We ran r²SCAN on the Σ19 (116)[1-10] symmetric tilt grain boundary in CsCl-type NiAl and found that its distance from the center of the largest interstitial hole to the nearest nucleus is 2.00 Å.
We ran HSE06 ΔSCF on r²SCAN geometries on interstitial W in α-Al2O3 (R-3c) (charge 0, atom: Al with 6 O at 1.82 to 2.04 Å, 4.7 Å from the defect) (remark: such values missed their lab check, which had only other elements) and found that its ΔBE(Al 2p) vs. defect-free bulk is 0.37 eV.
When an As dangling bond backed by one As atom, one Ga atom and one In atom near the Al2O3 interface with the As-terminated (001) face of In0.5Ga0.5As (1.4 Å into the In0.5Ga0.5As from interface 2, the lower As-terminated (001) face of In0.5Ga0.5As against Al2O3, total charge 0, reaction: among the atoms of As• + HF, a step that breaks As-H and forms As-H) is calculated with LC-ωPBE (remark: one path at one site in one model; the dangling bond's spin starts on another atom; the products have a lower arrangement; not checked against measurements), the reaction energy is 0.04 eV.
When the aqueous conversion of [CoCl5(OH)]³⁻ (octahedral, singlet) to [CoCl5(OH)]³⁻ (octahedral, quintet) is calculated with ωB97M-V/SMD//B3LYP-D4 with 12 explicit outer waters and a learned potential's vibrations (remark: not checked against measurements; unsure by about 10 kJ/mol; a closed shell was kept, though an open one is lower; a species often fell apart among outer waters), the standard Gibbs energy difference (products − reactants) at 25 °C is 19.0 kJ/mol.
We ran ωB97M-V//ωB97X-D3(BJ) on gaseous MoCl(OH) (name: chloro(hydroxo)molybdenum) and found that its contribution of molybdenum 4d atomic orbitals to the molecular orbital holding the excess electron in the relaxed anion is 74 %, its contribution of oxygen 2p atomic orbitals to the molecular orbital holding the excess electron in the relaxed anion is 14 %, its contribution of chlorine 3p atomic orbitals to the molecular orbital holding the excess electron in the relaxed anion is 8 % and its excess-electron orbital RMS radius (optimised anion) is 1.5 Å.
When Pd2Be (I4/mmm) ((001) top surface, current in that plane and perpendicular to [100], single crystal with fully diffuse surfaces) is calculated with r²SCAN + a Boltzmann size-effect model (remark: not checked against measurements; its bulk resistivity comes from a calculation that missed its lab check), the resistivity of a 5 nm wide square wire at 295 K is 15.1 uOhm cm, the resistivity of a 10 nm wide square wire at 295 K is 9.13 uOhm cm and the resistivity of a 20 nm wide square wire at 295 K is 6.04 uOhm cm.
When an H atom (neighbours Zn at 1.80 Å (which has 4 O), In at 2.04 Å (5 O); nearest O at 2.31 and 2.46 Å) at interstitial H (charge 0; as H on metal; nearest metals Zn at 1.8 Å, In at 2.0 Å, Zn at 3.1 Å, In at 3.1 Å and Zn at 3.1 Å) in a-InGaZnO (In:Ga:Zn = 4:2:3) is calculated with HSE06 on r²SCAN geometries (remark: a learned potential made the glass; the structure isn't a minimum in HSE06; this form is never the stable one in HSE06), the site-projected s spin magnetisation (PAW sphere) is 0.182 electrons.
We ran optB88-vdW//rev-vdW-DF2 on SiH2OC(CH3)(CHC(CH3)(O))* → SiHOC(CH3)(CHC(CH3)(O))* + H* on Co/Si-terminated CoSi(100) (remark: not checked against measurements) and found that its energy of reaction with all species adsorbed separately is 0.49 eV.